Within r2SCAN, Sr4Ca3Pt2 (#12) is found to have an elastic stiffness constant C11 of 35.7 GPa, an elastic stiffness constant C12 of 20.4 GPa, an elastic stiffness constant C13 of 13.4 GPa, an elastic stiffness constant C22 of 42.8 GPa, an elastic stiffness constant C23 of 20.4 GPa and an elastic stiffness constant C33 of 24.8 GPa.